Calculated properties

| crystal | case | functional | remark | core-level C 1s binding-energy shift (relative to C bonded to H, N and C in gaseous pyridine) [eV] | initial-state part of the C 1s shift (relative to C bonded to H, N and C in gaseous pyridine) [eV] | final-state (screening) part of the C 1s shift (relative to C bonded to H, N and C in gaseous pyridine) [eV] |
|---|---|---|---|---|---|---|
| a-SiO₂ functionalized with OH at 4.1 groups/nm² | C atom (in a molecule with no bond to the surface; bonded to H, N and C; one of 2 alike) of intact adsorbed pyridine, adsorbate coverage of 0.69 per nm² | r²SCAN ΔSCF on r²SCAN+rVV10 geometries | not checked against measurements; one small patch, and a learned potential made the glass; the surface is metastable, as it has a lower form | -0.03 | 0.77 | -0.80 |